| Compound | Space group | Case | Method | Remark | Result | measured |
|---|---|---|---|---|---|---|
| MgGeAs2 | I-42d | tantalum substitutional on germanium, 1 in every 8 substituted | PBE0 | doubtful | calculated widest gap near the Fermi level 1.425 eV | - |
| ZrSn3SSe7 | P1 | - | HSE06+D3(BJ) | - | calculated widest gap near the Fermi level 0.469 eV; calculated gap between filled and empty levels 0.469 eV | - |
| BaMgO2 | P3121 | neutral vacancy on the oxygen sublattice, 36-atom host supercell | PBEsol | - | calculated widest gap near the Fermi level 2.011 eV; calculated gap between filled and empty levels 1.381 eV | - |
| Cu2GeSeTe2 | Cm | magnesium substitutional on copper, 1 in every 12 substituted | HSE06 | - | calculated widest gap near the Fermi level 0.217 eV; calculated gap between filled and empty levels 0.000 eV | - |
| B5P2AsSb2 | R3m | bismuth substitutional on antimony (site 2 of 2), 1 in every 6 substituted | B1WC | - | calculated widest gap near the Fermi level 1.115 eV; calculated gap between filled and empty levels 1.115 eV | - |
| CsAuNH3 | C2/c | rubidium substitutional on cesium, 1 in every 8 substituted | HSE03 | - | calculated widest gap near the Fermi level 0.870 eV; calculated gap between filled and empty levels 0.870 eV | - |
| Y2Sc3In3N8 | P-4m2 | - | PBEsol | - | calculated widest gap near the Fermi level 0.290 eV; calculated gap between filled and empty levels 0.290 eV | - |
| AgAlO2 | P63/mmc | phosphorus substitutional on oxygen, 1 in every 16 substituted | vdW-DF-cx | - | calculated widest gap near the Fermi level 0.356 eV; calculated gap between filled and empty levels 0.000 eV | undoped AgAlO2 (orthorhombic β, Pna21): band gap 2.95 eV |